Computed values

Q: What does r²SCAN-D4//ωB97X-D3(BJ) give for the gas-phase dissociative ionization e⁻ + AlPhCl2 → AlPhCl⁺ + Cl + 2 e⁻ (remark: not checked against measurements)?
A: The thermodynamic threshold energy at 0 K is 11.95 eV.

Q: What does PBE0-D3(BJ)//ωB97X-D3(BJ) give for the reaction ZrClBr(g) + e⁻ → ZrCl(g) + Br⁻(g) (remark: not checked against measurements; a ground state's spin is unsure)?
A: The thermodynamic threshold energy at 0 K is 1.36 eV.

Task: estimate the PBE0-D3(BJ)//ωB97X-D3(BJ) result for the gas-phase dissociative ionization e⁻ + TMDSO → CH3SiHOSiH(CH3)2 + CH3⁺ + 2 e⁻ (parent molecule: 1,1,3,3-tetramethyldisiloxane) (remark: not checked against measurements).
Answer: thermodynamic threshold energy at 0 K 13.81 eV

Q: What does B2GP-PLYP-D3(BJ)//ωB97X-D3(BJ) give for the gas-phase dissociative electron attachment e⁻ + InMe(NMe2)2 → InMe(NMe2)⁻ + NMe2 (remark: not checked against measurements)?
A: The thermodynamic threshold energy at 0 K is 0.90 eV.

Q: What does ωB97M-V//ωB97X-D3(BJ) give for the gas-phase dissociative electron attachment e⁻ + WF6(PMe3) → WF6⁻ + PMe3 (remark: not checked against measurements)?
A: The thermodynamic threshold energy at 0 K is -2.56 eV.

Q: What does B2GP-PLYP-D3(BJ)//ωB97X-D3(BJ) give for the process e⁻ + SiF3(OSiH3) → SiF3⁻ + SiH3O (DEA, gas phase) (remark: not checked against measurements)?
A: The thermodynamic threshold energy at 0 K is 3.91 eV.

Task: estimate the ωB97M-V//ωB97X-D3(BJ) result for the gas-phase dissociative ionization e⁻ + ZnH(hmds) → Zn(hmds) + H⁺ + 2 e⁻ (hmds: bis(trimethylsilyl)amido) (remark: not checked against measurements).
Answer: thermodynamic threshold energy at 0 K 16.97 eV

Task: estimate the ωB97M-V//ωB97X-D3(BJ) result for the gas-phase ion-pair formation e⁻ + B(tBu)Cl2 → B(tBu)Cl⁺ + Cl⁻ + e⁻ (remark: not checked against measurements).
Answer: thermodynamic threshold energy at 0 K 7.98 eV

Q: What does ωB97M-V//ωB97X-D3(BJ) give for the gas-phase dissociative ionization e⁻ + BH(OMe)2 → BH(OMe)⁺ + OCH3 + 2 e⁻ (remark: not checked against measurements)?
A: The thermodynamic threshold energy at 0 K is 12.04 eV.

Q: What does r²SCAN-D4//ωB97X-D3(BJ) give for the gas-phase dissociative electron attachment e⁻ + nBuNH2 → CH3CH2CH2CH2NH⁻ + H (parent molecule: butylamine) (remark: not checked against measurements)?
A: The thermodynamic threshold energy at 0 K is 3.49 eV.

Task: estimate the B2GP-PLYP-D3(BJ)//ωB97X-D3(BJ) result for the gas-phase dissociative electron attachment e⁻ + Sn(OH)(dmap) → Sn(dmap)⁻ (rearranged) + OH (dmap: 1-dimethylamino-2-propoxo) (remark: not checked against measurements).
Answer: thermodynamic threshold energy at 0 K 3.95 eV

Task: estimate the ωB97M-V//ωB97X-D3(BJ) result for the gas-phase dissociative electron attachment e⁻ + RhCp(CO)(SMe2) → RhCp(CO)⁻ + Me2S (remark: not checked against measurements).
Answer: thermodynamic threshold energy at 0 K 0.22 eV